formula & space group & theory & shear modulus μ [GPa] & Young's modulus (Y) [GPa] \\
\hline
Y$_2$Sc$_2$O & #123 & r²SCAN & 46 & 113 \\
ZrV$_2$Se$_4$ & #8 & r²SCAN & 42 & 104 \\